Computed values

With sX-LDA, we obtain for InSbTe2(11-20) [No. 160] (10.7 Å film) an electron affinity of 4.23 eV.
With sX-LDA, we obtain for a sheet of Pt2STe3 an electron affinity of 4.62 eV.
With HISS+SOC, we obtain for Te(010) [No. 19] (12.7 Å film) an electron affinity of 4.20 eV. In experiments on Te (P3121), the electron affinity is 4.44 eV (298 K).
With PBEsol+D3, we obtain for LuNaPo2(11-20) [No. 166] (8.8 Å film) an electron affinity of 3.18 eV.
Calculations on AlFe2LaO6(100) [No. 44] (8.4 Å film) with HSE03 yield an electron affinity of 4.72 eV.
With HSE06, we obtain for Cl6CsV(110) [No. 216] (10.6 Å film) an electron affinity of 5.91 eV.
With mBEEF, we obtain for Cd3SSeTe(10-10) [No. 186] (11.3 Å film) an electron affinity of 4.31 eV.
With HSE06, we obtain for ClF2NaSn(001) [No. 11] (7.7 Å film) an electron affinity of 2.01 eV.
Calculations on the (001) surface of Cs2MnSnTe4 [Fddd] (12.7 Å film) with PBEsol yield an electron affinity of 3.46 eV.
With r2SCAN, we obtain for As2BK3(110) [No. 15] (19.0 Å film) an electron affinity of 1.29 eV.
Calculations on Hg3Se4Zn(100) [No. 121] (12.0 Å film) with GAM yield an electron affinity of 5.22 eV.
With HLE16, we obtain for AlH4Li(001) [No. 88] (7.8 Å film) an electron affinity of 2.41 eV.